## CaNiIrGe2 (I-4m2)
DFT (r2SCAN) results
mean Bader basin volume (Ca): 13.2 Å³
mean Bader basin volume (Ni): 13.9 Å³
mean Bader basin volume (Ir): 22.5 Å³
mean Bader basin volume (Ge): 18.2 Å³